Computed values

compound & space group & system & method & calculated electronic band gap [eV] \\
\hline
tetragonal Al₂Se₂Te & I4₁md & -4.5% strain applied along the [100] axis & DFT (LDA) & 2.17 \\
orthorhombic TiIrPtCo & Pmmm & - & DFT (PBEsol) & 0.00 \\